Ba$_3$LaZn$_4$ in P4/mmm by DFT-r2SCAN -> PDOS(E$_F$) of barium 5d orbitals per eV per atom of Ba 0.80, PDOS(E$_F$) of lanthanum 5d orbitals per eV per atom of La 0.84, PDOS(E$_F$) of lanthanum 4f orbitals per eV per atom of La 0.13, PDOS(E$_F$) of zinc 3d orbitals per eV per atom of Zn 0.006
Sc$_2$WMoC$_3$ in Cm by DFT-r2SCAN -> PDOS(E$_F$) of scandium 3d orbitals per eV per atom of Sc 0.24, PDOS(E$_F$) of tungsten 5d orbitals per eV per atom of W 0.52, PDOS(E$_F$) of molybdenum 4d orbitals per eV per atom of Mo 0.59, PDOS(E$_F$) of carbon 2p orbitals per eV per atom of C 0.099
Hf15In4Al in P4/mmm by DFT-r2SCAN -> PDOS(E$_F$) of hafnium 5d orbitals per eV per atom of Hf 0.78, PDOS(E$_F$) of indium 5s orbitals per eV per atom of In 0.017, PDOS(E$_F$) of indium 5p orbitals per eV per atom of In 0.22, PDOS(E$_F$) of aluminum 3p orbitals per eV per atom of Al 0.22
Y$_2$NiGe$_2$ in C2/m by DFT-r2SCAN -> PDOS(E$_F$) of yttrium 4d orbitals per eV per atom of Y 0.65, PDOS(E$_F$) of nickel 3d orbitals per eV per atom of Ni 0.54, PDOS(E$_F$) of germanium 4s orbitals per eV per atom of Ge 0.015, PDOS(E$_F$) of germanium 4p orbitals per eV per atom of Ge 0.23
La2Mg2Al15 in R-3m by DFT-r2SCAN -> PDOS(E$_F$) of lanthanum 5d orbitals per eV per atom of La 0.77, PDOS(E$_F$) of lanthanum 4f orbitals per eV per atom of La 0.16, PDOS(E$_F$) of aluminum 3p orbitals per eV per atom of Al 0.31
LuScIn in P6$_3$/mmc by DFT-r2SCAN -> PDOS(E$_F$) of lutetium 5d orbitals per eV per atom of Lu 1.10, PDOS(E$_F$) of lutetium 4f orbitals per eV per atom of Lu 0.003, PDOS(E$_F$) of scandium 3d orbitals per eV per atom of Sc 1.27, PDOS(E$_F$) of indium 5s orbitals per eV per atom of In 0.008, PDOS(E$_F$) of indium 5p orbitals per eV per atom of In 0.19
Th4GeAsSe2 in P2/m by r2SCAN+rVV10 -> PDOS(E$_F$) of thorium 6d orbitals per eV per atom of Th 0.64, PDOS(E$_F$) of thorium 5f orbitals per eV per atom of Th 0.43, PDOS(E$_F$) of germanium 4s orbitals per eV per atom of Ge 0.001, PDOS(E$_F$) of germanium 4p orbitals per eV per atom of Ge 0.13, PDOS(E$_F$) of arsenic 4s orbitals per eV per atom of As 0.001, PDOS(E$_F$) of arsenic 4p orbitals per eV per atom of As 0.071
MnRh$_4$AuGa$_2$ in P4/mmm by DFT-r2SCAN -> PDOS(E$_F$) of manganese 3d orbitals per eV per atom of Mn 0.29, PDOS(E$_F$) of rhodium 4d orbitals per eV per atom of Rh 0.86, PDOS(E$_F$) of gold 5d orbitals per eV per atom of Au 0.49, PDOS(E$_F$) of gallium 4s orbitals per eV per atom of Ga 0.021, PDOS(E$_F$) of gallium 4p orbitals per eV per atom of Ga 0.14
V$_2$Pt$_9$Au in P4/mmm by DFT-r2SCAN -> PDOS(E$_F$) of vanadium 3d orbitals per eV per atom of V 1.28, PDOS(E$_F$) of platinum 5d orbitals per eV per atom of Pt 0.83, PDOS(E$_F$) of gold 5d orbitals per eV per atom of Au 0.29
WNi$_4$Pd in F-43m by DFT-r2SCAN -> PDOS(E$_F$) of tungsten 5d orbitals per eV per atom of W 0.79, PDOS(E$_F$) of nickel 3d orbitals per eV per atom of Ni 0.79, PDOS(E$_F$) of palladium 4d orbitals per eV per atom of Pd 0.20
NbCoRhPt in Pmmm by DFT-r2SCAN -> PDOS(E$_F$) of niobium 4d orbitals per eV per atom of Nb 0.39, PDOS(E$_F$) of cobalt 3d orbitals per eV per atom of Co 0.34, PDOS(E$_F$) of rhodium 4d orbitals per eV per atom of Rh 0.21, PDOS(E$_F$) of platinum 5d orbitals per eV per atom of Pt 0.16
HfZrPdCu in Amm2 by DFT-r2SCAN -> PDOS(E$_F$) of hafnium 5d orbitals per eV per atom of Hf 0.86, PDOS(E$_F$) of zirconium 4d orbitals per eV per atom of Zr 1.13, PDOS(E$_F$) of palladium 4d orbitals per eV per atom of Pd 0.16, PDOS(E$_F$) of copper 3d orbitals per eV per atom of Cu 0.13